DFT results

Au1 Zn4 (Immm), using the AuAg₄ cell parameters
functional: GGA-PBEsol
remark: without LO-TO splitting
top zone-centre optical mode: 119 cm-1

Cu2CdGeSe4 (I-42m), on the lattice of Cu2CdSnSe4
functional: HSE12
calculated band-gap energy: 1.0 eV
measured: unstrained Cu2CdGeSe4 (α, stannite type, I-42m): band gap = 1.2 eV

LiCuGa2Se2S2 (C2), -1.2% biaxial strain in the (010) plane
functional: r²SCAN
remark: without LO-TO splitting
top zone-centre optical mode: 412 cm-1

calcium arsenide (Ca₃As₂) (P3̄m1)
functional: PET-MAD-S 1.6 (machine-learned potential)
remark: doubtful: it relaxed to a cell whose proportions differ from the given one's by over 8%
E_form: -1.4 eV/atom

Ga1 In1 S2 (R3m)
functional: r²SCAN
E_form: -0.5 eV/atom

Cu2 W1 (I4/mmm)
functional: PET-OMat-S (machine-learned potential)
E_form: 0.3 eV/atom

strontium chromate (SrCrO₄) (I4₁/amd)
functional: GGA-PBEsol
bulk modulus: 66 GPa

K2PbHfTe4 (P2/m), at 1.5 GPa
functional: r2SCAN+rVV10
atomic volume: 33 A^3/atom